Crystal, System, Method, Remark, Adsorption energy (negative if bound) [eV]
MgCp2 adsorbed on amorphous SiO2 with 4.1 Si-CH3 per nm², "molecular adsorption, coverage 0.69 nm⁻²", ωB97M-V//r2SCAN+rVV10, "not checked against measurements; one small patch, and a learned potential made the glass", -0.60